Simulation summary

According to DFT (PBEsol), tetragonal Tl2TeCl4Br2 [I4/mmm, tetragonal] has a me* of 0.44 m₀.
According to HSE06+D3(BJ), rhombohedral VMoS2Te2 [R3m, rhombohedral] has a largest local magnetic moment (spin contribution) of 1.233 μ_B.
At the DFT (PBEsol) level, orthorhombic Ta3Nb2W3 [Immm, orthorhombic] shows a density of electronic states g(E) within roughly 0.2 eV on either side of the Fermi level of 0.868 states/eV per atom.
According to SevenNet-l3i5 (machine-learned potential), rhombohedral In2Ga2SeTe3 [R3m, rhombohedral] has a single-crystal elastic constant C44 of 23.51 GPa, a polycrystalline Poisson's ratio ν (Hill average) of 0.298, a speed of sound (longitudinal, polycrystalline) of 3.275 km/s, a polycrystalline shear wave velocity of 1.757 km/s and a ΘD (elastic) of 193.2 K.
At the HSE06 hybrid DFT level, orthorhombic Cu4Zn3 [Immm, orthorhombic] (at a pressure of 2.5 GPa) shows a theoretical bandgap of 0.00 eV.
According to r2SCAN meta-GGA, trigonal magnesium hexafluorotitanate [P-31c, trigonal] has a volume of 12.0 A^3/atom.
According to r2SCAN+rVV10, WRuCu [I4mm] has a density of electronic states g(E) within roughly 0.2 eV on either side of the Fermi level of 0.866 states/eV per atom and a Fermi-surface average of vF of 2.282 10⁵ m/s.
At the PBEsol+DMFT level, tetragonal Ni3P2 [P-4m2, tetragonal] (in the Rh3P2 lattice) shows a largest persistent d-electron local moment in the paramagnet of 0.098 μ_B, a max. instantaneous d moment of 1.037 μ_B and a mass enhancement factor of 1.320.